DFT results

## amorphous phase of InGaZnO4 (3 K/ps quench), Zn atom (neighbours O at 1.91, 1.93, 2.00 and 2.16 Å; H at 1.67 Å; nearest metal Zn at 2.81 Å; 1.67 Å from the defect) at interstitial H (charge 0; as H on metal; nearest metals Zn at 1.7 Å, Zn at 1.7 Å, Ga at 2.8 Å, In at 3.1 Å and In at 3.2 Å)
r2SCAN results
remark: a learned potential made the glass; the structure isn't a minimum in HSE06; this form is never the stable one in HSE06
net s spin on the atom (in its PAW sphere): -0.013 electrons
net p spin on the atom (in its PAW sphere): 0.001 electrons
net d spin on the atom (in its PAW sphere): 0.091 electrons